According to r2SCAN, BeZnSe<sub>2</sub> (110) in Pmn2<sub>1</sub>, No. 31 (10.2 Å film) has an E<sub>vac</sub> − E<sub>CBM</sub> of 3.56 eV. At the TM level, a freestanding sheet of ordered In<sub>0.75</sub>Ga<sub>0.25</sub>Te<sub>0.125</sub>Se<sub>0.875</sub> in Cm, No. 8 (2 layers) (remark: doubtful) shows an E<sub>vac</sub> − E<sub>CBM</sub> of 4.20 eV. According to PBEsol, SrRh<sub>2</sub>O<sub>6</sub> (11-20) in P-31m, No. 162 (5.2 Å film) has an E<sub>vac</sub> − E<sub>CBM</sub> of 5.53 eV. According to LDA, Cs<sub>2</sub>SrSn<sub>2</sub>S<sub>4</sub> (100) in C2/m, No. 12 (7.9 Å film) has an E<sub>vac</sub> − E<sub>CBM</sub> of 3.09 eV.